compound, symmetry, case, method, remark, result
(110)Si/SiO2 structure, -, model's only Si atom bonded to three O and one H in the amorphous SiO2 in a stack, PBEsol on HSE06 geometries, atoms' shifts narrowly missed their lab check; one small model of the interface; the frozen core made Si's shifts 12% too large in test molecules; includes this model's interface dipole, initial-state Si 2p binding-energy shift (relative to the mean line inside the Si) 0.63 eV
the reaction SiHCH3* → CH3* + SiH* on W(110), -, -, optB88-vdW//rev-vdW-DF2, the same calculation in rev-vdW-DF2 missed its lab check, activation barrier from the adsorbed reactant 1.06 eV
bare (0001)-oriented ruthenium surface, -, "W atom (in Cl3W; bonded to 3 Cl, and to 4 Ru of the surface) of the adsorbed product of the step WCl4* → WCl3* + Cl* (earlier: WCl5 dissociates at its bond to Cl), surface concentration Γ = 0.99 nm⁻²", r²SCAN ΔSCF on r²SCAN+rVV10 geometries, "its lab check passed, but had no case like this; its calibration, in a metal, may not carry over; the product may have lower forms; less sure for a transition metal in a compound", "core-level W 4f7/2 binding energy (from the Fermi level, calibrated to one measured line) 32.02 eV"
amorphous InGaZnO4 cooled from the melt at 270 K/ps, -, "O atom (bonded to 3 In and 1 Ga; 3.78 Å from the defect) at interstitial H (charge +1; as a hydroxyl; nearest metals Ga at 2.3 Å, Zn at 2.5 Å, Zn at 2.7 Å, In at 2.8 Å and In at 3.5 Å)", LAK on r²SCAN geometries, such values missed their lab check; a learned potential made the glass; includes a lasting rearrangement of the glass, quadrupole coupling C_Q of ¹⁷O 2.44 MHz
the aqueous cleavage of the Si-O bond of Si(C2H5)(OH)2-OSiH3 (a cluster model of a low-k film or a silane's monolayer) by water, -, "3 further explicit waters, in pure water, associative path", PBE0-D3(BJ)/SMD//B3LYP-D4, this method missed its lab check; the change with temperature is unreliable, "log10 of the Eyring rate per bond in s⁻¹ (80 °C, in pure water) -4.3; log10 of the Eyring rate per bond in s⁻¹ (160 °C, in pure water) -3.0"
α-cristobalite SiO2(101) with 4.9 Q³ silanols/nm², -, "surface O atom (bonded to Si, and to Al of the adsorbate; 0.3 Å below the adsorbate-free surface's top heavy atom) beside the adsorbed product of the step O-SiMe3* + Al2Me6 → O-Al2Me5* + SiMe4 (earlier: SiMe3(NMe2) binds at O-H and loses NMe2 as HNMe2), surface concentration Γ = 0.61 nm⁻²", HSE06 ΔSCF on r²SCAN+rVV10 geometries, "its lab check passed, but had no case like this; the product may have lower forms", "core-level O 1s binding energy (from the vacuum level of the adsorbate-free surface, calibrated to one measured line) 536.61 eV; core-level O 1s binding-energy shift (relative to the substrate's own line) -1.35 eV"
amorphous In-Ga oxide (In:Ga = 1:1), -, "O atom (bonded to 2 In and 2 Ga; to 1 In and 2 Ga without the defect; 2.60 Å from the defect) at interstitial H (charge +1; as a hydroxyl; nearest metals In at 2.6 Å, Ga at 2.8 Å, In at 2.8 Å, Ga at 3.0 Å and Ga at 3.0 Å)", r²SCAN, such values missed their lab check; a learned potential made the glass, quadrupole coupling C_Q of ¹⁷O 4.01 MHz; field-gradient asymmetry η 0.66
amorphous InGaZnO4 with an amorphous SiO2 overlayer (model #2), -, "O vacancy (charge 0; 0.4 Å into the amorphous SiO2 from the interface; nearest its centre are Si at 1.3 Å, In at 1.9 Å and O at 2.1 Å) in a stack", PBEsol on HSE06 geometries, atoms' shifts narrowly missed their lab check; one small model of the interface; includes a wider rearrangement of the stack, "initial-state O 1s binding-energy shift caused by the defect (one atom 3.1 Å from the defect's centre, the higher in value of 2 sorts there) -0.10 eV; initial-state Si 2p binding-energy shift caused by the defect (one atom 3.2 Å from the defect's centre) -0.51 eV; initial-state O 1s binding-energy shift caused by the defect (one atom 3.2 Å from the defect's centre) 0.10 eV; initial-state O 1s binding-energy shift caused by the defect (one atom 3.3 Å from the defect's centre) -0.30 eV; initial-state O 1s binding-energy shift caused by the defect (one atom 3.4 Å from the defect's centre, the lower in value of 2 sorts there) -0.42 eV; initial-state O 1s binding-energy shift caused by the defect (one atom 3.4 Å from the defect's centre, the higher in value of 2 sorts there) -0.11 eV"
glassy Ga2O3, -, "O atom (bonded to 3 Ga; 2.50 Å from the defect) at an O vacancy holding two H (charge +2; as one H on metal and a hydroxyl; the missing O was bonded to 4 Ga; nearest metals Ga at 1.8 Å, Ga at 2.1 Å, Ga at 2.2 Å, Ga at 2.4 Å and Ga at 3.3 Å)", r²SCAN, "not checked against measurements; a learned potential made the glass; without the cell's charged background, about 0.2 eV higher per unit of positive charge; with the core hole its sign may differ", initial-state O 1s binding-energy shift (relative to its element's mean in the defect-free film) 0.14 eV; initial-state O 1s binding-energy shift (relative to the same atom without the defect) 0.41 eV
cubic ruthenium aluminide, "Pm-3m, No. 221", "vacancy-assisted Ag migration, substitutional on the Ru site, paired with V_Ru", RPBE on r²SCAN geometries, not checked against measurements; an upper bound; activation energies built on it missed their lab check, migration barrier (in all three dimensions) 2.23 eV; top of the highest hop in which the guest moves (above the lowest guest-vacancy pair) 1.51 eV
H-passivated Si(100)-2×1 with each dimer atom bonded to one H, -, "reaction Si-H* + Hf(MeCp)2Me2 → Si-Me* + HfH(MeCp)2Me (Hf(MeCp)2Me2 = dimethylbis(methylcyclopentadienyl)hafnium), 1.18 nm² surface unit cell", optB88-vdW//r²SCAN+rVV10, r2SCAN+rVV10 missed its lab check on barriers, transition-state energy (relative to the separated reactants) 0.37 eV
3R-molybdenum disulfide, "R3m, No. 160", "Ge_{S} defect, 3a site, CN = 3 (Mo), d_avg = 2.40 Å", HSE, -, transition level above valence band (-1/-2) 0.86 eV; transition level below conduction band (-1/-2) 0.48 eV
"Al-substituted Ga0.75Sc0.25N in the layered hexagonal phase, kept flat, with Al at 50% cation-site occupancy", -, "cell and ions relaxed to zero stress, single Al24Sc12Ga12N48 SQS cell", HSE06 on r²SCAN+rVV10 geometries, this method missed its lab check, calculated band gap (counting any defect levels) 3.3 eV
"Cu (111), bare", -, "bis(ethylcyclopentadienyl)ruthenium adsorbed on a full inhibitor layer of 3-hexyne (bound by hexyne → C6H9* + ½ H2; 2.7 per nm²), less one molecule per cell,, 1.48 nm² surface unit cell", optB88-vdW//r²SCAN+rVV10, not checked against measurements, molecular adsorption energy (negative if bound) -1.19 eV
Al2O3 with an amorphous structure, -, "reaction Al-O + HF → Al-F + H-O of one molecule with one Al-O bond, mean value for 3 representative bonds", PBE0-D3(BJ) on r²SCAN+rVV10 geometries, the same calculation in r2SCAN+rVV10 missed its lab check on reaction energies; a learned potential made the glass; the search is unsure in glasses with a metal; many such bonds gave no path; at some sites the attacked bond doesn't fully break, "reaction energy (from the free gas and the empty glass, negative if favourable) -0.02 eV"
solution-phase equilibrium [ScCl(H2O)7]²⁺ ⇌ [ScCl(OH)(H2O)4]⁺ + H⁺ + 2 H2O (solvent: water), -, -, r²SCAN-D4/SMD//B3LYP-D4 with no outer waters and a literature proton hydration energy, the same calculation in ωB97M-V/SMD missed its lab check; the method's mean absolute error on like measurements is 4.0 log units, pKa at 25 °C -2.9
amorphous indium gallium zinc oxide with an atomic ratio of In:Ga:Zn = 4:1:1, -, "In atom (bonded to 5 O; 3.86 Å from the defect) at interstitial H (charge -1; as H on metal; nearest metals In at 1.9 Å, Zn at 2.0 Å, In at 2.0 Å, Ga at 3.2 Å and In at 3.5 Å)", HSE06 on r²SCAN geometries, "such values missed their lab check, which had only other elements; a learned potential made the glass; usually not the lowest form at this charge", quadrupole coupling C_Q of ¹¹⁵In 113 MHz
the 180° domain wall on (100) in polar orthorhombic (Pca21) Hf0.5Zr0.5O2, -, "with the tetragonal pattern kept and the polar layers in register, cations ordered in planes that alternate along c", GGA-PBEsol, not checked against measurements, wall energy 219.3 mJ/m²; barrier for the whole wall to move one step (with oxygen staying in its cation tetrahedron) 106.5 mJ/m²; change in polarization across the wall (with oxygen staying in its cation tetrahedron) 108.8 μC/cm²
a-HfO2 slab with 6.7 surface OH per nm², -, "reaction O-[C5H13O2Si]* + Hf(MeCp)2Me(OMe) → O-Hf(MeCp)2(OMe)* + [C5H13O2Si]Me* (Hf(MeCp)2Me(OMe) = methoxo(methyl)bis(methylcyclopentadienyl)hafnium) at a full inhibitor layer of trimethoxy(propyl)silane (bound by Si(nPr)(OMe)3 + H* → SiC5H13O2* + CH4O; 2.5 per nm²), less one molecule per cell,, A = 1.19 nm², P = 10 Pa", transition-state theory on ωB97M-V//r²SCAN+rVV10, not checked against measurements; a spectator ligand has slipped on or left its metal; an unconfirmed saddle; one patch of a glass that a learned potential made; with estimated vibrations, log10 of the rate constant of the reaction from the adsorbed state in s⁻¹ (250 °C) -9.4
CsCl-type AlPd, -, "orientation-averaged, single crystal, diffuse surface scattering (p = 0)", r²SCAN + a Boltzmann size-effect model, not checked against measurements; its bulk resistivity comes from a calculation that missed its lab check, square-wire resistivity at 295 K (5 nm wide) 24.3 μΩ cm; square-wire resistivity at 295 K (10 nm wide) 16.0 μΩ cm; square-wire resistivity at 295 K (20 nm wide) 11.6 μΩ cm; square-wire resistivity at 295 K (50 nm wide) 8.95 μΩ cm
amorphous Ga-Zn oxide (Ga:Zn = 1:1), -, "Zn atom (neighbours O at 1.90, 1.91, 1.91 and 2.35 Å; nearest metal Ga at 2.87 Å; 2.34 Å from the defect) at interstitial H (charge +1; as a hydroxyl; nearest metals Zn at 2.3 Å, Zn at 2.4 Å, Zn at 2.5 Å, Zn at 2.8 Å and Zn at 3.2 Å)", HSE06 on r²SCAN geometries, such values missed their lab check; a learned potential made the glass, quadrupole coupling C_Q of ⁶⁷Zn 42.6 MHz; field-gradient asymmetry η 0.24
gas-phase dissociation SiCpMe2⁺ → SiMe2⁺ + Cp, -, -, ωB97M-V//ωB97X-D3(BJ), not checked against measurements, dissociation energy at 0 K 4.24 eV
gaseous Re(NMe2)⁺, -, "sextet, cation of: (dimethylamido)rhenium", B2GP-PLYP-D3(BJ)//ωB97X-D3(BJ), a ground state's spin is unsure, electronic energy of the quartet relative to the sextet 0.20 eV
cubic SrTiO3, Pm-3m, "interstitial Cl, with the pure elements as reservoirs", r²SCAN with HSE06 band edges, a lower state may be missing; the guest may have taken a host atom's site; not checked against measurements, formation energy with Fermi level in mid gap 3.84 eV; most stable charge with Fermi level in mid gap 1 e